We ran HSE on the Ti_Hf-In_Hf complex in monoclinic hafnium dioxide (P2₁/c) (charge 0, spin 1/2, about C1 symmetry, nucleus: O with 1 Ti at 1.89 Å and 2 Hf at 2.15 to 2.19 Å, 2.59 Å from the atom with the most spin) (remark: a lower, rearranged state exists) and found that its principal ¹⁷O hyperfine value (smallest in size) is -1.79 MHz, its principal ¹⁷O hyperfine value (middle in size) is -2.49 MHz, its principal ¹⁷O hyperfine value (largest in size) is -40.9 MHz and its core-polarization part of the isotropic ¹⁷O hyperfine coupling is 11.1 MHz.